DFT results

When MgSeO4 (magnesium selenate) [#63] (with the lattice vectors of MgMoO4) is calculated with sX-LDA, the calculated E_gap is 4.85 eV.
When LiVTe2 [#194] (ε_biax = +1% in the (0001) plane) is calculated with PBEsol+DMFT, the calculated E_gap is 0.00 eV.
We ran vdW-DF2 on InBiTe2 [#160] and found that its calculated E_gap is 0.57 eV.
When IrSiGe [#31] is calculated with vdW-DF-cx, the calculated E_gap is 0.00 eV.